Calculations on the reaction benzaldehyde → C7H6O(CH3)* (in which the surface's Si-C bond parts, with what it took from the surface in brackets) on methylated amorphous SiO2 (a model of SiOCH), with 2.8 Si-CH3 and 1.4 OH per nm² (1.45 nm² cell) with r2SCAN+rVV10 (remark: this method missed its lab check on barriers; one patch of a glass that a learned potential made; the slab may have a lower form) yield a TS energy relative to separated reactants of 2.06 eV. With DD-PBE0 on HSE06 geometries, we obtain for the point defect Cr_{Hf} in monoclinic hafnium dioxide in P21/c, no. 14 (charge 0, spin 1, about C1 symmetry, nucleus: O with 1 Cr at 1.81 Å and 2 Hf at 2.21 to 2.23 Å, 1.81 Å from the atom with the most spin) an isotropic hyperfine parameter a for ¹⁷O of 6.12 MHz, a ¹⁷O anisotropic hfi parameter (A∥ − a)/2 of -6.47 MHz and a net spin within the atom's Voronoi cell of -0.053 electrons. Calculations on a surface O atom (bonded to 5 Al; 2.2 Å below the adsorbate-free surface's top heavy atom; one of 3 alike) beside reacted Cl2 (split into Cl (on O) and Cl (on Al)) on clean α-Al2O3(0001) (areal coverage of 0.73 per square nanometer) with PBEsol ΔSCF on r2SCAN+rVV10 geometries (remark: its lab check passed, but had no case like this; other products may be lower) yield an O 1s binding energy (referenced to the vacuum level of the adsorbate-free surface, calibrated to one measured line) of 535.89 eV and an O 1s BE shift from the substrate signal of 0.43 eV. With ωB97M-V/SMD//B3LYP-D4 with 12 explicit outer waters, we obtain for the aqueous equilibrium [Co(NH3)5(H2O)]³⁺ + NH3 ⇌ [Co(NH3)6]³⁺ + H2O (remark: this method missed its lab check; the method's mean absolute error on like measurements is 1.8 log units) a base-10 logarithm of the binding constant K at 25 °C of 5.9 and a standard Gibbs free energy change for the reaction at 25 °C of -33.6 kJ mol⁻¹. With ωB97M(2)//PBE0-D3(BJ), we obtain for gaseous Mn(dmae)2 (dmae: 2-dimethylaminoethoxo) an energy of the quartet relative to the sextet of 40.6 kJ/mol. Calculations on the CCHOH adsorbate on Ru(0001) with optB88-vdW//rev-vdW-DF2 (remark: the same calculation in rev-vdW-DF2 missed its lab check) yield an E_form (ref. CH4(g), H2O(g), H2(g)) of 1.89 eV. Calculations on a vanadium-on-Si substitution in beta-trisilicon tetranitride (defect charge -1, spin magnetic moment 2 μB) with r2SCAN + T-matrix (remark: not checked against measurements; the defect's scattering is probably a little low; a weak resonance can come from the cell's size; leaves out scattering by the defect's spin or reorientation; this method makes the pure crystal's conductivity far too high) yield a phonon-scattering resonance frequency f_res of 4.8 THz. With rev-vdW-DF2//r2SCAN+rVV10, we obtain for the reaction CH3* + H* → CH4(g) (recombinative desorption) at facing atoms of two dimer rows (Si-CH3 and Si-H) on otherwise clean Si(001)-2×1 (2.36 nm² cell) (remark: not checked against measurements; a bare dimer is flat rather than buckled in some state; a state with two lone dangling bonds may have a lower, spin-polarized form) a reaction energy to the separated products of 1.26 eV, an E_rxn, adsorbed final state, no desorption of 1.36 eV and a desorption energy of the volatile product of -0.10 eV. Calculations on rhombohedral LiSnS2 in R-3m, no. 166 (r2SCAN lattice parameters and atomic positions) with HSE06 hybrid DFT (remark: the lattice has imaginary phonons at 295 K in one or more functionals) yield a Sharvin conductance per unit area through the (0001) plane of 0.338 ×10¹⁵ S/m², a Sharvin conductance per unit area through the (10-10) plane of 0.381 ×10¹⁵ S/m², a Sharvin conductance per unit area through the (11-20) plane of 0.380 ×10¹⁵ S/m² and a Sharvin conductance per unit area through the (10-11) plane of 0.376 ×10¹⁵ S/m². Calculations on an In atom (bonded to 5 O at 2.06 to 2.22 Å) in amorphous In-Zn oxide (In:Zn = 5:1) (defect-free, quenched sample 2) with r2SCAN meta-GGA (remark: such values missed their lab check, which had only other elements; a learned potential made the glass) yield a ¹¹⁵In quadrupolar coupling constant C_Q of 123 MHz and an electric field gradient asymmetry parameter of 0.68. Calculations on interstitial Br in Ir in Fm-3m (under 1 bar of Br2, if no compound forms) with RPBE on rescaled r2SCAN geometries (remark: not checked against measurements; the small cell strains the interstitial, raising its energy) yield a log10 of the equilibrium concentration of dissolved Br in atoms per host atom at 100 °C of -150.9, a log10 of the equilibrium concentration of dissolved Br in atoms per host atom at 400 °C of -86.0 and a log10 of the equilibrium concentration of dissolved Br in atoms per host atom at 800 °C of -55.9. Calculations on the point defect Fe_{Ga} in beta-gallia (charge 0, spin 5/2, on the Ga site with 6 O at a mean 2.00 Å, about Cs symmetry, nucleus: Ga with 4 O at 1.83 to 1.86 Å, 3.34 Å from the atom with the most spin, mean of 2 alike) with PBEsol on HSE06 geometries yield a ⁶⁹Ga quadrupole coupling constant of 15.8 MHz and a net spin within the atom's Voronoi cell of 0.008 electrons. Calculations on Al(CH3)3* dissociation into Al(CH3)2* and CH3* on F-precovered Mo(110) (10.7 F/nm²) (in-plane cell area 1.12 nm²) with harmonic transition-state theory on optB88-vdW//rev-vdW-DF2 (remark: the same calculation in rev-vdW-DF2 missed its lab check on clean surfaces' barriers; the layer rearranges into a higher form than its reference, and a lower one may exist; the layer has a lower arrangement that the search missed; the saddle has no imaginary mode on a rigid slab; may be too fast, as any rise to the separated fragments isn't counted) yield a log10 of the forward rate constant in s⁻¹ at 200 °C of 10.0, a log10 of the forward rate constant in s⁻¹ at 300 °C of 10.4 and a log10 of the forward rate constant in s⁻¹ at 400 °C of 10.7. With r2SCAN+rVV10, we obtain for Cl-adsorbed Cu(110) (θ = 8.4 Cl/nm², initially adsorbate-free surface) (surface area of 0.72 nm² per cell) a number of back bonds broken in the simulation cell of 0.0. With PBE0-D3(BJ), we obtain for gaseous BiFCl2 a coordination bond length Bi-F, central atom to ligand of 1.997 Å, a coordination bond length Bi-Cl, central atom to ligand of 2.416 Å, an IAO atomic charge at the Bi center of 1.36 e and a q_Bader(Bi), central atom of 1.74 e. With harmonic transition-state theory on r2SCAN+rVV10//rev-vdW-DF2, we obtain for AlHBr2(a) → AlHBr(a) + Br(a) on the Al-terminated (110) face of Al3Ta (remark: the same calculation in rev-vdW-DF2 missed its lab check on barriers) a log10 of the forward rate constant in s⁻¹ at 200 °C of 4.8, a log10 of the forward rate constant in s⁻¹ at 300 °C of 6.1, a log10 of the forward rate constant in s⁻¹ at 400 °C of 7.1, a log10 kb (s⁻¹ per site, unit coverages) at 300 °C of 11.1 and a base-10 logarithm of the reactive sticking coefficient at 300 °C of 0.0. Calculations on an O atom (bonded to 4 Zn; 2.99 Å from the defect) at an O vacancy holding one H (charge -1; as H on metal; the missing O was bonded to 4 Zn; nearest metals Zn at 1.5 Å, Zn at 1.7 Å, In at 2.1 Å, Zn at 2.7 Å and Zn at 3.3 Å) in a-InGaZnO (In:Ga:Zn = 1:1:4) with r2SCAN meta-GGA (remark: such values missed their lab check; a learned potential made the glass; it may ionize in a larger cell; metals trap two of the electrons, and in HSE06 such forms are almost never as stable as charge +1) yield a ¹⁷O quadrupolar coupling constant C_Q of -2.20 MHz and an electric field gradient asymmetry parameter of 0.67. Calculations on the point defect Mg_{Ge} in zincblende Ge0.5Si0.5 in F-43m, no. 216 (modeled as ordered, q = -2 defects at 1E20/cm³, 300 K, single-mode relaxation-time approximation, no phonon scattering by electrons or holes) with r2SCAN + T-matrix and Boltzmann transport (remark: this method missed its lab check on dopants that give free carriers; the change in the bonds probably reaches beyond the atoms calculated; the real, disordered material conducts heat much less well) yield a phonon frequency at 50% thermal conductivity accumulation of 1.6 THz and a phonon mean-free-path threshold below which 50% of heat conduction occurs of 600 nm. Calculations on the gas-phase dissociation Sc(OMe)3 → Sc(OMe)2 + OCH3 with PBE0-D3(BJ)//ωB97X-D3(BJ) (remark: not checked against measurements) yield a bond dissociation energy (BDE) at 0 K of 4.65 eV. With r2SCAN meta-GGA, we obtain for an O atom (bonded to 1 In, 1 Ga and 1 Zn; 3.31 Å from the defect) at interstitial H (charge -1; as H on metal; nearest metals Ga at 1.6 Å, Ga at 2.0 Å, In at 2.6 Å, Zn at 3.5 Å and Zn at 3.5 Å) in a-InGaZnO4 model prepared by cooling at 270 K/ps (remark: not checked against measurements; a learned potential made the glass; usually not the lowest form at this charge; without the cell's charged background, about 0.2 eV higher per unit of positive charge; with the core hole its sign may differ) an O 1s binding energy shift in the initial-state approximation, relative to the O mean in the pristine film of -0.41 eV and an O 1s binding energy shift in the initial-state approximation, relative to the same atom without the defect of -0.01 eV. With transition-state theory on r2SCAN+rVV10 (no better than guessing on published processes), we obtain for the initial uptake of pentakis(dimethylamido)tantalum after the inhibitor bis(dimethylamino)dimethylsilane (100 Pa; a full layer wherever it stays) on clean Cu(111) vs. methylated amorphous SiO2 as a proxy for SiOCH, with Si-CH3 and OH densities of 2.8 and 1.4 nm⁻² (P_prec = 10 Pa) (remark: this method missed its lab check on sticking probabilities; first steps on ideal surfaces, not a film's selectivity; one patch of a glass that a learned potential made; the slab may have a lower form; this approach missed its lab check on selectivity; uptake on Cu(111) may be too high; uptake on SiOCH is rough) a log10 uptake rate on Cu(111) minus log10 uptake rate on SiOCH at 150 °C of 10.3, a log10 uptake rate on Cu(111) minus log10 uptake rate on SiOCH at 250 °C of 9.5 and a log10 uptake rate on Cu(111) minus log10 uptake rate on SiOCH at 350 °C of 8.7. With r2SCAN meta-GGA, we obtain for a hydroxyl's H at interstitial H (charge -1; with two electrons trapped on metals) in amorphous InGaO_x (In/Ga = 3/1) (remark: such values missed their lab check, which had only other elements; a learned potential made the glass; most sites may ionize in a larger cell; some sites aren't minima in HSE06; some sites include a lasting rearrangement of the glass; most sites are probably less stable than at charge +1) a ²H C_Q magnitude (mean of 15 sites) of 0.242 MHz, a min. absolute ²H QCC (C_Q, 15 sites) of 0.098 MHz, a magnitude of the ²H NQCC C_Q, highest of 15 sites of 0.300 MHz, a SD (1σ) of abs(C_Q) for ²H over 15 sites of 0.056 MHz, a size of the quadrupole coupling C_Q of ²H (mean over the 6 sites where its O is bonded to 2 In) of 0.265 MHz and a size of the quadrupole coupling C_Q of ²H (mean over the 5 sites where its O is bonded to 3 In) of 0.196 MHz. Calculations on the band of the torsion of OH bonded to Ga (mixed with the skeletal bend at NH bonded to three Ga; 6 modes per cell) on GaN(10-10) surface with each top-layer Ga capped by one OH and each top-layer N by one H (in-plane cell area of 1.0 nm²) with rev-vdW-DF2 (remark: not checked against measurements; less sure, as it couples to atoms that were held) yield an IIR per cell (E ⊥ surface) of 50 km/mol. Calculations on CH3C(ads) on NiSi(111) with Ni/Si termination with optB88-vdW//rev-vdW-DF2 (remark: the same calculation in rev-vdW-DF2 missed its lab check) yield a formation energy relative to CH4(g) and H2(g) of 1.54 eV. Calculations on the reaction AlH2(EtCp)* → AlH2* + (EtCp)* on Al/Ir-terminated IrAl(110) with RPBE//rev-vdW-DF2 (remark: this method puts whole depositions too far uphill; a bond is so stretched that an adsorbate may be little more than its pieces; a pose with a barely broken bond is lower) yield a ΔE of reaction with adsorbates at infinite separation of -0.51 eV. With ωB97X-D3(BJ), we obtain for gaseous Mn(MeCp)(CO)⁻ (quartet, anion of: carbonyl(methylcyclopentadienyl)manganese) a stockholder (Hirshfeld) charge on Mn of 0.04 e, a Hirshfeld charge of the methylcyclopentadienyl group of -0.45 e, a total Hirshfeld charge of the carbon monoxide ligand of -0.58 e, a Hirshfeld spin population on the Mn atom of 3.49, a Hirshfeld-partitioned spin population of the methylcyclopentadienide ligand of 0.16 and an integrated spin density on the CO ligand (Hirshfeld partitioning) of -0.65. Calculations on the reaction SiH2Cl* + H* → SiH2* + HCl(g) (elimination from an adsorbed fragment; the group's Cl leaves with the other site's H, and its Si atom bonds to that site) at an atom of a step's edge and a top atom bonded to it (C-SiH2Cl and Si-H) on otherwise H-covered 4H-SiC(0001) with bilayer steps (2.62 nm² cell) with ωB97M-V//r2SCAN+rVV10 (remark: not checked against measurements) yield a desorption energy of the volatile product of 0.18 eV. With TASK on r2SCAN+rVV10 geometries, we obtain for a short-circuited Pt(001)/PbTiO3(001)/Pt(001) capacitor with a tetragonal P4mm film (17 cation planes thick, ending in PbO, fcc Pt strained to fit the film, abrupt single-domain model, with La in place of all the outermost cations at its top interface, polarized toward the top interface) (remark: the same calculation in HSE06 missed its lab check; carriers spilled into the film in r2SCAN+rVV10, so barriers and fields reflect a pinned band edge, not the interface) a Schottky barrier for electrons ΦBn (P away from the contact) of 1.34 eV, an n-type SBH (polarization into the interface) of -0.44 eV, a p-type Schottky barrier with polarisation pointing away from the interface of 1.13 eV and a hole barrier height for polarization directed toward the interface of 2.91 eV. With RPBE ΔSCF on r2SCAN+rVV10 geometries, we obtain for a C atom (bonded to H, 2 C and Mg, and to Rh of the surface) of intact adsorbed MgCp2 on pristine Rh(111) (areal coverage of 1.01 per square nanometer) (remark: not checked against measurements; partly dissociated, with a bond stretched by over 18%; at best metastable, as a reacted form is lower) a core-level C 1s binding-energy shift (relative to C bonded to H, 2 C and Mg in gaseous MgCp2, after adding the adsorbate-free surface's work function) of -0.87 eV. With r2SCAN-D4//ωB97X-D3(BJ), we obtain for the gas-phase dissociative ionization e⁻ + La(iPr-fmd)2 → La(iPr-fmd) + iPr-fmd⁺ (rearranged) + 2 e⁻ (iPr-fmd: N,N'-diisopropylformamidinato) (remark: not checked against measurements; a ground state's spin is unsure) a reaction threshold energy from thermochemistry at 0 K of 10.63 eV. Calculations on gaseous SeH(SMe)⁻ (doublet, anion of: hydrido(methanethiolato)selenium) with ωB97X-D3(BJ) yield a centre-to-ligand Se–H distance of 1.464 Å, a Se–S interatomic distance of 2.820 Å and an angle H-Se-S of 87 °. With r2SCAN meta-GGA, we obtain for interstitial O in amorphous Ga-Zn oxide (Ga:Zn = 1:5) (charge 0, as a peroxide ion, with O bonded to Ga at 1.93 Å, Zn at 2.03 Å, Zn at 2.18 Å, and O bonded to Zn at 2.07 Å, Ga at 2.25 Å) (remark: a learned potential made the glass) an oxygen–oxygen bond length of 1.488 Å, a wavenumber of the highest harmonic normal mode of the defect in a frozen host of 854 cm^-1 and a mean Bader charge on those oxygen atoms of -0.72 e.